DFT results

crystal & space group & system & functional & remark & result & experimental value \\
\hline
PtTe & No. 166 & neutral vacant tellurium site (Vac_Te), calculated in a cell of 28 atoms & GGA-PBE & - & density of states within about 0.4 eV of the Fermi level 0.513 states/eV per atom & - \\
RuNiAl₂ & No. 123 & neutral vacant nickel site (Vac_Ni), calculated in a cell of 32 atoms & r²SCAN & - & density of states within about 0.4 eV of the Fermi level 0.338 states/eV per atom & - \\
BCT-ZnO & - & neutral vacant oxygen site (Vac_O), +3% biaxial (001) strain, 32-atom supercell, O-rich conditions & PBE+D3(BJ) & doubtful: it includes the strain energy of another functional's geometry & formation energy 4.4 eV & - \\
(100)-oriented monoclinic ZrO₂ surface & - & 10.1-Å-thick slab & revPBE & - & ionization energy 6.9 eV & - \\
Hf₃ZrSe₈ & No. 10 & neutral vacant hafnium site (Vac_Hf) (site 3 of 3), calculated in a cell of 24 atoms & PBE+D3(BJ) & - & mean outward shift of the defect site's first shell of neighbours -0.054 Å; largest shift of a host atom 0.106 Å & - \\
(110)-oriented CoAuAgGa surface & No. 99 & 8.2-Å-thick slab & vdW-DF-C09 & - & work function 4.6 eV & - \\
(001)-oriented TiNiGe surface & No. 62 & 14.1-Å-thick slab & GGA-PBEsol & - & work function 3.9 eV & - \\
Fe & - & (110) thin film, roughly 10 Å in thickness, outermost Fe sites occupied by Ru & GGA-PBE & - & net magnetic moment 1.5 μB/atom & - \\
(0001)-oriented 4H-Ag surface & No. 194 & 16.3-Å-thick slab & MS2 & doubtful: it includes the strain energy of another functional's geometry & surface energy 1.0 J/m2 & Ag (Fm-3m): mean surface energy 1.14 J/m² (crystal-vapour) \\
TaC & F-43m & (110) surface, 10.1 Å film & GGA-PBEsol & - & density of states within about 0.2 eV of the Fermi level 0.426 states/eV per atom & - \\
Mg₂ZnCl₆ & No. 12 & 2D slab, 1L & HSE06@PBE & - & ionization energy 9.1 eV & - \\
(100)-oriented HfTi₃ surface & No. 44 & 9.0-Å-thick slab & r²SCAN & - & work function 3.3 eV & - \\
BiSbSeTe₂ & No. 12 & - & BLYP+D3(BJ) & doubtful: the gap is so narrow that the bands may be inverted & mean electron effective mass 0.08 m_e & - \\
rutile SnO2 & P42/mnm & - & PBE+D3(BJ) & - & calculated smallest direct gap 0.523 eV & band gap 3.54 eV (tetragonal, 300 K) \\
(110)-oriented Hg₂SeTe surface & No. 26 & 7.8-Å-thick slab & PBE+D3(BJ) & - & electron affinity 4.4 eV & - \\
HfTi₂N₃ & No. 71 & substitutional carbon impurity at the nitrogen site (C_N) (site 1 of 2), 6.67% C doping & DFT-LDA & - & density of states within about 0.4 eV of the Fermi level 0.400 states/eV per atom & - \\
(11-20)-oriented VSiC₂ surface & No. 160 & 6.2-Å-thick slab & GGA-PBEsol & - & work function 4.6 eV & - \\
Si3Ge5 & P-43m & - & GGA-PBE & - & density 4.124 g/cm³; mean distance to the nearest neighbour 2.441 Å; lattice constant a 5.648 Å; mean distance from Si to its 4 nearest neighbours 2.436 Å; mean distance from Ge to its 4 nearest neighbours 2.452 Å & - \\
(010)-oriented orthorhombic SnS surface & No. 62 & 8.0-Å-thick slab & optB86b-vdW & - & ionization energy 5.2 eV & SnS (Pnma): ionisation energy 4.71 eV (single crystal, 300 K, XPS) \\
(110)-oriented L10 PtZn surface & No. 123 & 6.1-Å-thick slab & GGA-PBE & - & surface energy 1.5 J/m2 & - \\
CrNbC₂ & - & (11-20) thin film, thickness ≈ 7 Å, indices referred to the ordered cell, Hf substituted for the outermost Cr & GGA-PBE & doubtful & work function 3.5 eV & - \\
C54 TiSi2 & Fddd & (001) surface, 17.0 Å film & PET-MAD-S 1.6 (machine-learned potential) & - & surface energy 1.9 J/m2 & - \\
tetragonal Pt₂Si & - & - & GGA-PBEsol & - & lattice constant a 3.929 Å; lattice constant c 5.945 Å & a = 3.93, c = 5.91 Å (tetragonal) \\
Ni₃SO₆ & No. 146 & neutral vacant nickel site (Vac_Ni) (site 2 of 3), calculated in a cell of 40 atoms & GGA-PBE & - & net spin moment of the cell 8 μB; largest spin moment on one atom 1.399 μB & - \\